First-principles data

1. cadmium telluride (001)/iridium monosilicide interface: r2SCAN with HSE06 band edges (remark: this method failed a lab check: a barrier's change between two contacts on one III–V crystal; this method failed a lab check: a barrier's change between two nitrides or other such compounds on Si or Ge) Schottky barrier to the conduction band 0.212 eV, Schottky barrier to the valence band 1.03 eV
2. cubic tantalum carbide (100)/hexagonal BaAgSb (10-10): r2SCAN+rVV10 with HSE06 band edges (remark: this method failed a lab check: a barrier's change between two metals on one substrate) Schottky barrier to the conduction band 0.452 eV, Schottky barrier to the valence band -0.0976 eV
3. beryllium telluride (001)/tantalum nitride interface: r2SCAN with HSE06 band edges (remark: this method failed a lab check: a barrier's change between two contacts on one III–V crystal; this method failed a lab check: a barrier's change between two nitrides or other such compounds on Si or Ge) Schottky barrier to the conduction band 2.14 eV, Schottky barrier to the valence band 0.273 eV
4. C15 HfMo2 (111)/rhombohedral manganese titanate (0001): r2SCAN+rVV10 with HSE06 band edges (remark: this method failed a lab check: a barrier's change between two metals on one substrate) Schottky barrier to the conduction band 0.685 eV, Schottky barrier to the valence band 2.67 eV
5. C2/m NbAs2(001) on P-43m Cu3NbS4(110): r2SCAN+rVV10 with HSE06 band edges (remark: this method failed a lab check: a barrier's change between two metals on one substrate) Schottky barrier to the conduction band 1.23 eV, Schottky barrier to the valence band 1.35 eV
6. 1L platinum diselenide supported on Ta2Se: r2SCAN+rVV10 with HSE06 band edges (remark: this method failed a lab check: a barrier's change between two contacts, against spectra) Schottky barrier to the conduction band 0.407 eV, Schottky barrier to the valence band 1.33 eV
7. hexagonal carbon (0001)/rhombohedral MgPdF6 (21-3-2), coincidence cell 2: r2SCAN+rVV10 with HSE06 band edges (remark: this method failed a lab check: a barrier's change between two metals on one substrate) Schottky barrier to the conduction band 0.537 eV, Schottky barrier to the valence band 3.70 eV
8. zinc telluride (001)/thallium interface: r2SCAN with HSE06 band edges (remark: this method failed a lab check: a barrier's change between two contacts on one III–V crystal; this method failed a lab check: a barrier's change between two nitrides or other such compounds on Si or Ge) Schottky barrier to the conduction band 1.39 eV, Schottky barrier to the valence band 0.571 eV
9. 1L gallium telluride supported on antimony (0001): r2SCAN+rVV10 with HSE06 band edges (remark: this method failed a lab check: a barrier's change between two contacts, against spectra) Schottky barrier to the conduction band 0.442 eV, Schottky barrier to the valence band 1.68 eV
10. silicon (111)/ruthenium interface: r2SCAN with HSE06 band edges Schottky barrier to the conduction band 0.597 eV, Schottky barrier to the valence band 0.522 eV [lab value: Ru on Si: Schottky barrier for electrons = 0.76 eV (300 K, n-type; average where reported values spread)]
11. fcc silver (100)/orthorhombic scandium(III) selenide (111): r2SCAN+rVV10 with HSE06 band edges (remark: this method failed a lab check: a barrier's change between two metals on one substrate) Schottky barrier to the conduction band 0.166 eV, Schottky barrier to the valence band 1.08 eV
12. C2/m Ni3Sn4(001) on F-43m BAs(110): r2SCAN+rVV10 with HSE06 band edges (remark: this method failed a lab check: a barrier's change between two metals on one substrate) Schottky barrier to the conduction band 1.36 eV, Schottky barrier to the valence band 0.394 eV
13. 1L α-In2Se3 (tetrahedral indium down) supported on Ta2Se: r2SCAN+rVV10 with HSE06 band edges (remark: this method failed a lab check: a barrier's change between two contacts, against spectra) Schottky barrier to the conduction band 0.119 eV, Schottky barrier to the valence band 1.42 eV
14. cubic ruthenium aluminide (111)/tetragonal calcium molybdate (001): r2SCAN+rVV10 with HSE06 band edges (remark: this method failed a lab check: a barrier's change between two metals on one substrate) Schottky barrier to the conduction band 0.419 eV, Schottky barrier to the valence band 4.40 eV
15. fcc rhodium (110)/half-Heusler DyNiSb (110): r2SCAN+rVV10 with HSE06 band edges (remark: this method failed a lab check: a barrier's change between two metals on one substrate; 4f levels left out) Schottky barrier to the conduction band 0.258 eV, Schottky barrier to the valence band 0.174 eV
16. germanium (111)/tantalum interface: r2SCAN with HSE06 band edges Schottky barrier to the conduction band 0.450 eV, Schottky barrier to the valence band 0.202 eV [lab value: Ta on Ge: Schottky barrier for electrons = 0.552 eV (n-type, sputtered, no nitrogen)]
17. CdZnTe2 (110)/titanium interface: r2SCAN with HSE06 band edges (remark: this method failed a lab check: a barrier's change between two contacts on one III–V crystal; this method failed a lab check: a barrier's change between two nitrides or other such compounds on Si or Ge) Schottky barrier to the conduction band 0.101 eV, Schottky barrier to the valence band 1.38 eV
18. potassium (110) in contact with tetragonal zirconia-type zirconia (101): r2SCAN+rVV10 with HSE06 band edges Schottky barrier to the conduction band 0.358 eV
19. I4/mmm MoSi2(101) on P63/mmc MoSe2(0001), fit 2: r2SCAN+rVV10 with HSE06 band edges (remark: this method failed a lab check: a barrier's change between two metals on one substrate) Schottky barrier to the conduction band 0.716 eV, Schottky barrier to the valence band 0.685 eV
20. hexagonal pentatitanium trisilicide (10-11)/tetragonal Ca3BN3 (100): r2SCAN+rVV10 with HSE06 band edges (remark: this method failed a lab check: a barrier's change between two metals on one substrate) Schottky barrier to the conduction band 0.172 eV, Schottky barrier to the valence band 1.12 eV
21. hexagonal niobium nitride (10-10)/hexagonal silver cobalt oxide (10-10): r2SCAN+rVV10 with HSE06 band edges (remark: this method failed a lab check: a barrier's change between two metals on one substrate) Schottky barrier to the conduction band 1.26 eV, Schottky barrier to the valence band 1.54 eV
22. Cu(001) on TiO2(101) (rutile structure): r2SCAN+rVV10 with HSE06 band edges Schottky barrier to the conduction band 0.420 eV
23. NaTl-type LiGa (100)/emplectite BiCuS2 (001): r2SCAN+rVV10 with HSE06 band edges (remark: this method failed a lab check: a barrier's change between two metals on one substrate) Schottky barrier to the conduction band 0.105 eV, Schottky barrier to the valence band 1.10 eV
24. 1L platinum disulfide supported on copper (100): r2SCAN+rVV10 with HSE06 band edges (remark: this method failed a lab check: a barrier's change between two contacts, against spectra) Schottky barrier to the conduction band 1.02 eV, Schottky barrier to the valence band 1.63 eV
25. bcc tantalum (110)/orthorhombic scandium(III) telluride (001): r2SCAN+rVV10 with HSE06 band edges (remark: this method failed a lab check: a barrier's change between two metals on one substrate) Schottky barrier to the conduction band 0.106 eV, Schottky barrier to the valence band 0.223 eV
26. fcc palladium (111)/rhombohedral indium monoselenide (0001): r2SCAN+rVV10 with HSE06 band edges (remark: this method failed a lab check: a barrier's change between two metals on one substrate) Schottky barrier to the conduction band 0.195 eV, Schottky barrier to the valence band 0.929 eV
27. fcc silver (100)/cubic zinc gallate (100): r2SCAN+rVV10 with HSE06 band edges (remark: this method failed a lab check: a barrier's change between two metals on one substrate) Schottky barrier to the conduction band 0.305 eV, Schottky barrier to the valence band 4.11 eV
28. orthorhombic ditungsten carbide (010)/trigonal calcium metaantimonate (10-11): r2SCAN+rVV10 with HSE06 band edges (remark: this method failed a lab check: a barrier's change between two metals on one substrate) Schottky barrier to the conduction band 0.153 eV, Schottky barrier to the valence band 4.65 eV
29. rhombohedral PdCoO2 (0001)/tetragonal tin dioxide (101): r2SCAN+rVV10 with HSE06 band edges (remark: this method failed a lab check: a barrier's change between two metals on one substrate) Schottky barrier to the conduction band 0.655 eV, Schottky barrier to the valence band 2.20 eV
30. HfB2 on InAs(001): r2SCAN with HSE06 band edges (remark: this method failed a lab check: a barrier's change between two contacts on one III–V crystal; this method failed a lab check: a barrier's change between two nitrides or other such compounds on Si or Ge) Schottky barrier to the conduction band -0.253 eV, Schottky barrier to the valence band 0.502 eV
31. pyrite-type palladium diarsenide (110)/orthorhombic potassium cuprate(III) (110): r2SCAN+rVV10 with HSE06 band edges (remark: this method failed a lab check: a barrier's change between two metals on one substrate) Schottky barrier to the conduction band 0.525 eV, Schottky barrier to the valence band 2.42 eV
32. hexagonal cadmium (0001)/tetragonal BaCu2O2 (100): r2SCAN+rVV10 with HSE06 band edges (remark: this method failed a lab check: a barrier's change between two metals on one substrate) Schottky barrier to the conduction band 1.18 eV, Schottky barrier to the valence band 1.40 eV